Si(001)–Si4O5N2 interface, Si atom (bonded to 2 O at 1.62 to 1.64 Å, 1 F at 1.67 Å and 1 N at 1.73 Å; bonded to the added F; 1.8 Å into the amorphous Si4O5N2 from the interface) at an O vacancy with added F (charge +1; 0.3 Å into the amorphous Si4O5N2 from the interface) in a stack
functional: HSE06
remark: one small model of the interface
intrinsic-atomic-orbital (IAO) charge of Si (ground state): 1.79 e

SiO2 on Si(001) under 1.5% biaxial tension, Si atom (bonded to 2 O at 1.63 to 1.66 Å and 2 Si at 2.37 to 2.43 Å; 3.8 Å from the defect's centre; 2.1 Å into the Si from the interface) at a Si vacancy (charge 0; 2.1 Å into the Si from the interface) in a stack
functional: HSE06
remark: one small model of the interface; atoms move off their sites
intrinsic-atomic-orbital (IAO) charge of Si (ground state): 1.07 e

SiO2 on 4H-SiC(1-100), Si atom (bonded to 4 O at 1.61 to 1.66 Å; 3.1 Å from the defect's centre; 2.0 Å into the amorphous SiO2 from the interface) at a Si dangling bond (backed by three C) (charge -1; 0.2 Å into the 4H-SiC from the interface) in a stack
functional: HSE06
remark: one small model of the interface
intrinsic-atomic-orbital (IAO) charge of Si (ground state): 1.73 e